DFT results

triclinic C₁₁H₁₀ClCuN₃O₂ (space group P1̄)
functional: r²SCAN+rVV10 shifted to the HSE06 gap
threshold energy for direct absorption of 1 per micrometer: 3.84 eV
calculated absorption threshold measured from the band-gap energy: 0.81 eV
threshold energy for direct absorption of 10 per micrometer: 4.77 eV
direct absorption coefficient at 589 nm: 0.00 per μm
ideal solar conversion efficiency of a 0.5 micron thick PV cell without phonon-assisted absorption: 1.1 %

rhombohedral ordered KI₀.₅Cl₀.₅ (space group R3̄m)
functional: r²SCAN+rVV10 shifted to the HSE06 gap
threshold energy for direct absorption of 1 per micrometer: 4.97 eV
calculated absorption threshold measured from the band-gap energy: 0.07 eV
threshold energy for direct absorption of 10 per micrometer: 6.23 eV
direct absorption coefficient at 589 nm: 0.00 per μm
ideal solar conversion efficiency of a 0.5 micron thick PV cell without phonon-assisted absorption: 0.0 %

fresnoite-type Na₂VO(P₂O₇)
functional: r²SCAN+U shifted to the HSE06 gap
threshold energy for direct absorption of 1 per micrometer: 5.44 eV
calculated absorption threshold measured from the band-gap energy: 1.06 eV
threshold energy for direct absorption of 10 per micrometer: 7.30 eV
direct absorption coefficient at 589 nm: 0.00 per μm
ideal solar conversion efficiency of a 0.5 micron thick PV cell without phonon-assisted absorption: 0.0 %

orthorhombic CsLuNiO₃ (space group Cmcm)
functional: r²SCAN+U shifted to the HSE06 gap
threshold energy for direct absorption of 1 per micrometer: 3.64 eV
calculated absorption threshold measured from the band-gap energy: 0.15 eV
threshold energy for direct absorption of 10 per micrometer: 5.10 eV
direct absorption coefficient at 589 nm: 0.00 per μm
ideal solar conversion efficiency of a 0.5 micron thick PV cell without phonon-assisted absorption: 0.7 %

GdCrSO6 (space group P-31c)
functional: r²SCAN+U shifted to the HSE06 gap
threshold energy for direct absorption of 1 per micrometer: 4.69 eV
calculated absorption threshold measured from the band-gap energy: 0.07 eV
threshold energy for direct absorption of 10 per micrometer: 5.33 eV
direct absorption coefficient at 589 nm: 0.00 per μm
ideal solar conversion efficiency of a 0.5 micron thick PV cell without phonon-assisted absorption: 0.0 %

monoclinic TiSn₆F₁₆ (space group C2/c)
functional: r²SCAN+rVV10 shifted to the HSE06 gap
threshold energy for direct absorption of 1 per micrometer: 3.57 eV
calculated absorption threshold measured from the band-gap energy: 0.03 eV
threshold energy for direct absorption of 10 per micrometer: 5.52 eV
direct absorption coefficient at 589 nm: 0.00 per μm
ideal solar conversion efficiency of a 0.5 micron thick PV cell without phonon-assisted absorption: 1.0 %

monoclinic C₃H₉Cl₄SSb (space group C2/c)
functional: r²SCAN+rVV10 shifted to the HSE06 gap
threshold energy for direct absorption of 1 per micrometer: 3.79 eV
calculated absorption threshold measured from the band-gap energy: 0.00 eV
threshold energy for direct absorption of 10 per micrometer: 3.84 eV
direct absorption coefficient at 589 nm: 0.00 per μm
ideal solar conversion efficiency of a 0.5 micron thick PV cell without phonon-assisted absorption: 0.3 %

monoclinic CdGa₂Br₂Cl₂ (space group C2/m)
functional: r²SCAN+rVV10 shifted to the HSE06 gap
threshold energy for direct absorption of 1 per micrometer: 3.54 eV
calculated absorption threshold measured from the band-gap energy: 0.26 eV
threshold energy for direct absorption of 10 per micrometer: 3.84 eV
direct absorption coefficient at 589 nm: 0.00 per μm
ideal solar conversion efficiency of a 0.5 micron thick PV cell without phonon-assisted absorption: 1.3 %

MnAl2(PO4)2(OH)2·8H2O (space group P-1)
functional: r²SCAN+U shifted to the HSE06 gap
threshold energy for direct absorption of 1 per micrometer: 7.57 eV
calculated absorption threshold measured from the band-gap energy: 2.24 eV
threshold energy for direct absorption of 10 per micrometer: 8.35 eV
direct absorption coefficient at 589 nm: 0.00 per μm
ideal solar conversion efficiency of a 0.5 micron thick PV cell without phonon-assisted absorption: 0.0 %

monoclinic C₈H₈N₂Se (space group P2₁/c)
functional: r²SCAN+rVV10 shifted to the HSE06 gap
threshold energy for direct absorption of 1 per micrometer: 3.91 eV
calculated absorption threshold measured from the band-gap energy: 0.03 eV
threshold energy for direct absorption of 10 per micrometer: 3.97 eV
direct absorption coefficient at 589 nm: 0.00 per μm
ideal solar conversion efficiency of a 0.5 micron thick PV cell without phonon-assisted absorption: 0.1 %

monoclinic Na₂Ti₆O₁₃ (space group C2/m)
functional: r²SCAN shifted to the HSE06 gap
threshold energy for direct absorption of 1 per micrometer: 4.66 eV
calculated absorption threshold measured from the band-gap energy: 0.00 eV
threshold energy for direct absorption of 10 per micrometer: 4.73 eV
direct absorption coefficient at 589 nm: 0.00 per μm
ideal solar conversion efficiency of a 0.5 micron thick PV cell without phonon-assisted absorption: 0.0 %

triclinic bikitaite (Li₂Al₂Si₄O₁₁(OH)₂·H₂O)
functional: r²SCAN shifted to the HSE06 gap
threshold energy for direct absorption of 1 per micrometer: 6.74 eV
calculated absorption threshold measured from the band-gap energy: 0.62 eV
threshold energy for direct absorption of 10 per micrometer: 8.46 eV
direct absorption coefficient at 589 nm: 0.00 per μm
ideal solar conversion efficiency of a 0.5 micron thick PV cell without phonon-assisted absorption: 0.0 %

C12H16Cs2N12O16Zn (space group C2/m)
functional: r²SCAN+rVV10 shifted to the HSE06 gap
threshold energy for direct absorption of 1 per micrometer: 6.38 eV
calculated absorption threshold measured from the band-gap energy: 0.21 eV
threshold energy for direct absorption of 10 per micrometer: 6.53 eV
direct absorption coefficient at 589 nm: 0.00 per μm
ideal solar conversion efficiency of a 0.5 micron thick PV cell without phonon-assisted absorption: 0.0 %

triclinic Sr₂Al₃O₆F (space group P1̄)
functional: r²SCAN shifted to the HSE06 gap
threshold energy for direct absorption of 1 per micrometer: 6.74 eV
calculated absorption threshold measured from the band-gap energy: 0.54 eV
threshold energy for direct absorption of 10 per micrometer: 7.36 eV
direct absorption coefficient at 589 nm: 0.00 per μm
ideal solar conversion efficiency of a 0.5 micron thick PV cell without phonon-assisted absorption: 0.0 %

monoclinic CdHfGeO₅ (space group C2/c)
functional: r²SCAN shifted to the HSE06 gap
threshold energy for direct absorption of 1 per micrometer: 4.33 eV
calculated absorption threshold measured from the band-gap energy: 0.13 eV
threshold energy for direct absorption of 10 per micrometer: 5.56 eV
direct absorption coefficient at 589 nm: 0.00 per μm
ideal solar conversion efficiency of a 0.5 micron thick PV cell without phonon-assisted absorption: 0.0 %

monoclinic Rb₃AuHCl (space group P2₁/m)
functional: r²SCAN+rVV10 shifted to the HSE06 gap
threshold energy for direct absorption of 1 per micrometer: 3.27 eV
calculated absorption threshold measured from the band-gap energy: 0.08 eV
threshold energy for direct absorption of 10 per micrometer: 3.76 eV
direct absorption coefficient at 589 nm: 0.00 per μm
ideal solar conversion efficiency of a 0.5 micron thick PV cell without phonon-assisted absorption: 2.4 %